DFT results

r2SCAN+rVV10 run on cubic Pt (111)/orthorhombic Sr2GeSe4 (010) stack (remark: this method failed a lab check: work of separation) finished: work of separation per unit area = 1.36 J/m^2
r2SCAN+rVV10 run on cubic TaRuSb (100)/trigonal Mg3Sb2 (10-11) stack finished: work of separation per unit area = 1.62 J/m^2, minimum interfacial distance = 2.64 angstrom, interface dipole = 0.669 eV
r2SCAN+rVV10 run on hexagonal SrIn2P2 (0001)/rhombohedral BaB2O4 (11-20) stack finished: work of separation per unit area = 0.870 J/m^2, minimum interfacial distance = 2.13 angstrom, interface dipole = 2.14 eV
r2SCAN+rVV10 run on cubic Bi12SiO20 (100)/tetragonal Ba2PbO4 (001) stack finished: work of separation per unit area = 1.11 J/m^2, minimum interfacial distance = 2.11 angstrom, interface dipole = 0.812 eV
r2SCAN+rVV10 run on trigonal Sc2C (0001)/cubic BAs (111)B stack (remark: this method failed a lab check: work of separation) finished: work of separation per unit area = 3.40 J/m^2
r2SCAN+rVV10 run on hexagonal SrAgP (10-12)/tetragonal Si3Ge (210) [diamond structure (310)] stack finished: work of separation per unit area = 1.51 J/m^2, minimum interfacial distance = 2.26 angstrom, interface dipole = -1.77 eV
r2SCAN+rVV10 run on orthorhombic NaMgF3 (001)/trigonal CaMg2Bi2 (01-11) stack, lattice match 2 finished: work of separation per unit area = 0.761 J/m^2, minimum interfacial distance = 1.96 angstrom, interface dipole = -2.24 eV
r2SCAN+rVV10 run on C2/m Ni3Sn4(001) on Pnma Sb2Se3(100) (remark: this method failed a lab check: work of separation) finished: work of separation per unit area = 0.710 J/m^2
r2SCAN+rVV10 run on Pnma SnSe(100) on I41/amd NbBO4(110), fit 2 finished: work of separation per unit area = 0.262 J/m^2, minimum interfacial distance = 2.82 angstrom, interface dipole = -0.780 eV
r2SCAN+rVV10 run on hexagonal AlN (10-10)/tetragonal LaCuOSe (101) stack finished: work of separation per unit area = 1.16 J/m^2, minimum interfacial distance = 1.75 angstrom, interface dipole = 1.51 eV
r2SCAN+rVV10 run on cubic TiRu (100)/tetragonal Co2B (110) stack finished: work of separation per unit area = 5.03 J/m^2, minimum interfacial distance = 2.08 angstrom
r2SCAN+rVV10 run on Pt(111) on Al2O3(01−12) (corundum structure) (remark: this method failed a lab check: a work of adhesion's change between two substrates) finished: interface separation energy = 1.58 J/m^2, interfacial work of adhesion (bounded above by 2γ of the metal) = 1.58 J/m^2, wetting angle θ = 104 deg; vs observed: Pt on Al2O3 (α): work of adhesion 2.16 J/m² ((0001) face, liquid metal, sessile drop)
r2SCAN+rVV10 run on hexagonal Ti3SiC2 (0001)/6H SiC (0001)B stack (remark: this method failed a lab check: work of separation) finished: work of separation per unit area = 6.17 J/m^2
r2SCAN+rVV10 run on Fm-3m Al(110) on I-42d CuAlSe2(110) (remark: this method failed a lab check: work of separation) finished: work of separation per unit area = 0.867 J/m^2
r2SCAN+rVV10 run on Pm-3m HfIr3(100) on P-31m BaSb2O6(10-12), fit 2 (remark: this method failed a lab check: work of separation) finished: work of separation per unit area = 2.63 J/m^2
r2SCAN+rVV10 run on monoclinic Ga4GeO8 (001)/orthorhombic Ba3P4 (110) stack, lattice match 2 finished: work of separation per unit area = 1.02 J/m^2, minimum interfacial distance = 2.49 angstrom
r2SCAN+rVV10 run on hexagonal GaS (0001)/tetragonal CaCrO4 (100) stack finished: work of separation per unit area = 0.285 J/m^2, minimum interfacial distance = 2.97 angstrom, interface dipole = -0.0642 eV
r2SCAN+rVV10 run on tetragonal ZnSb2O6 (100)/cubic Ge (100) stack finished: work of separation per unit area = 2.02 J/m^2, minimum interfacial distance = 1.71 angstrom, interface dipole = 2.39 eV
r2SCAN+rVV10 run on orthorhombic Ir2Si (010)/HfO2 (100) [Pca21] stack (remark: this method failed a lab check: work of separation) finished: work of separation per unit area = 1.49 J/m^2
r2SCAN+rVV10 run on Fm-3m ZrO2(111) on P42/mnm TiO2(100) finished: work of separation per unit area = 1.50 J/m^2, minimum interfacial distance = 1.80 angstrom, interface dipole = -0.720 eV
r2SCAN+rVV10 run on P4/nmm PrOI(001) on Fd-3m Ge(110), fit 4 finished: work of separation per unit area = 0.213 J/m^2, minimum interfacial distance = 3.76 angstrom, interface dipole = -0.230 eV
r2SCAN+rVV10 run on trigonal Te (10-10)/TiO2 (100) [P42/mnm] stack finished: work of separation per unit area = 0.336 J/m^2, minimum interfacial distance = 3.07 angstrom, interface dipole = -0.610 eV
r2SCAN+rVV10 run on cubic Na2S (111)/cubic Ge (111) stack finished: work of separation per unit area = 0.454 J/m^2, minimum interfacial distance = 2.42 angstrom, interface dipole = -2.91 eV
r2SCAN+rVV10 run on F-43m AlAs(110) on Fm-3m PbSe(100) finished: work of separation per unit area = 0.485 J/m^2, minimum interfacial distance = 2.42 angstrom, interface dipole = 1.14 eV